Platinum on the nickel site in triclinic Ni<sub>4</sub>Ti<sub>5</sub>P<sub>4</sub> (No. 2) (site fraction 1/8) was studied in PBEsol (remark: doubtful: it relaxed to a cell whose proportions differ from the given one's by over 8%), where its substitution energy equals 0.37 eV.
Niobium on the tantalum site (next to 3 Mo and 11 Ta) in rhombohedral MoTa<sub>6</sub> (No. 166) (site fraction 1/24) was studied in rev-vdW-DF2 (remark: doubtful: it includes the strain energy of another functional's geometry), where its substitution energy equals 0.04 eV.
Within r²SCAN, arsenic on the silicon site in pyrite-type SiN<sub>2</sub> (site fraction 1/8) (remark: doubtful) is found to have a substitution energy of 6.10 eV.
Within HSE06, zirconium on the calcium site in monoclinic WCaO<sub>4</sub> (No. 15) (site fraction 1/4) (remark: doubtful: it includes the strain energy of another functional's geometry) is found to have a substitution energy of 2.00 eV.
Within r2SCAN+rVV10, iron on the molybdenum site in hexagonal Mo<sub>2</sub>WZrS<sub>8</sub> (No. 187) (site fraction 1/6) is found to have a substitution energy of 3.37 eV.
Zirconium on the yttrium site in C15 Co<sub>2</sub>Y (site fraction 1/8) was studied in PBEsol, where its substitution energy equals -0.31 eV.
Sb substituting for Nb (next to 2 C and 4 N) in TiNb3C2N2 (I4/mmm) (1 in 12) was studied in r²SCAN, where its substitution energy equals 5.96 eV.
Nb substituting for W (15-fold site) in W3CoB3 (Cmcm) (1 in 18) was studied in MACE-MPA-0 (machine-learned potential), where its substitution energy equals -0.73 eV.
Within PET-MAD-S 1.6 (machine-learned potential), lutetium on the yttrium site (12-fold site) in cubic Y<sub>4</sub>O (No. 221) (site fraction 1/32) is found to have a substitution energy of -0.12 eV.
Substitutional hydrogen in hexagonal-diamond Ge (site fraction 1/48) was studied in r2SCAN+rVV10, where its substitution energy equals 2.23 eV.
Sulfur on the oxygen site (site 1 of 6) in monoclinic CoI<sub>2</sub>O<sub>6</sub> (No. 4) (site fraction 1/24) was studied in r2SCAN+rVV10 (remark: doubtful: it includes the strain energy of another functional's geometry), where its substitution energy equals 2.39 eV.
Lithium on the zinc site in hexagonal ZnMg<sub>2</sub>BN<sub>3</sub> (No. 194) (site fraction 1/6) was studied in PBEsol, where its substitution energy equals 0.35 eV.